According to one-shot HSE06 on r2SCAN+rVV10 orbitals and geometries, a free-standing (-111) film of 5 cation layers cut from monoclinic (P21/c) Hf0.5Zr0.5O2 (Hf and Zr in alternate planes, with 4 × (O replaced by 2 F) on each face per 44 Å² cell) (remark: this method missed its lab check; the k-mesh can miss a band edge) has an ionization energy from the bulk VBM at the surface with the higher vacuum level of 10.65 eV and an IE from the bulk valence band edge (lower-E_vac face) of 10.60 eV.
At the DFT (r2SCAN) level, B in the Σ7 (0001) twist grain boundary of HCP Ru (one impurity atom per 1.33 nm²) (remark: this method missed its lab check) shows an impurity segregation energy at the preferred site with respect to an interstitial position in bulk Ru (negative = exothermic) of -1.34 eV.